DFT results

formula	space group	system	method	result
Mn₃Co₄	No. 166	(0001) biaxial strain, ε = -2%	PET-OMat-S (machine-learned potential)	elastic strain energy 16.53 meV/atom; half-trace of the in-plane stress tensor (compression negative) -14.45 GPa
MgGeN₂	No. 160	(0001) biaxial strain, ε = +1.6%	r²SCAN	elastic strain energy 6.206 meV/atom; half-trace of the in-plane stress tensor (compression negative) 5.288 GPa
TiS	P63/mmc	-1.5% uniaxial strain along [11-20]	SevenNet-0 (machine-learned potential)	elastic strain energy 1.385 meV/atom; uniaxial stress (tension positive) -2.000 GPa
RhPtPb4	Cmme	+2% uniaxial strain along [100], other dimensions held	PBE	elastic strain energy 3.233 meV/atom; uniaxial stress (tension positive) 2.157 GPa